Calculated properties

r²SCAN+D3(BJ) predicts that SrBaTeBr2 in P2/m, no. 10 (remark: doubtful) has a conduction-band effective mass of 0.58 mₑ.
r2SCAN predicts that the calcium cadmium selenide CaCdSe2 in R-3m, no. 166 has a conduction-band effective mass of 0.17 mₑ.
SevenNet-l3i5+D3(BJ) (machine-learned potential) gives Rb2KNbO4 in I-42m a formation energy of -2.14 eV per atom.
PBEsol predicts that Na5NCl2 in R-3m, no. 166 has a volume per atom of 21.0 Å^3/atom.
HSE06 predicts that half-Heusler PtScSb has a theoretical minimum direct band gap of 1.292 eV.
HSE06 predicts that TaCuNi intermetallic in P63/mmc, no. 194 has a lowest optical phonon frequency at Γ (imaginary shown as negative) of -63.31 cm-1.
PBEsol predicts that AcAg2BS4 in I222 (-1.2% uniaxial strain along [100]) has a volume per atom of 19.3 Å^3/atom.
PBEsol gives Li2AgAl intermetallic in F-43m, no. 216 a density of states within about 0.2 eV of the Fermi energy of 0.321 states/eV per atom, an average Fermi velocity of 10.01 10⁵ m/s, a directionally averaged bare plasma frequency of 7.632 eV and a (ρλ)_avg over directions of 8.798 10⁻¹⁶ Ω m².